enargite-type Cu$_{3}$PS$_{4}$ by the study of doping limits (r2SCAN, against HSE06's band edges) → n-type doping limit below the conduction-band bottom 1.07 eV, p-type doping limit above the valence-band top -1.14 eV, higher doping limit 1.07 eV